First-principles data

compound & case & method & remark & initial-state Ti 2p binding-energy shift caused by the defect (one atom 3.2 Å from the defect's centre) [eV] & initial-state Ti 2p binding-energy shift caused by the defect (one atom 3.3 Å from the defect's centre) [eV] & initial-state N 1s binding-energy shift caused by the defect (mean over 2 atoms 3.3 Å from the defect's centre) [eV] & initial-state Ti 2p binding-energy shift caused by the defect (one atom 3.4 Å from the defect's centre) [eV] & initial-state N 1s binding-energy shift caused by the defect (mean over 3 atoms 3.4 Å from the defect's centre) [eV] \\
\hline
orthorhombic Hf0.5Zr0.5O2 between TiN(111) electrodes & interstitial O (2.6 Å into the electrode from the electrode's outer plane that the polarization points towards; nearest its centre are O at 0.0 Å, Ti at 1.9 Å and Ti at 1.9 Å) in a stack & PBEsol on r²SCAN geometries & atoms' shifts narrowly missed their lab check; one small model of the interface; a lower structure may be missing; the stack's own moments are left out & 0.00 & -0.20 & 0.06 & -0.11 & 0.02 \\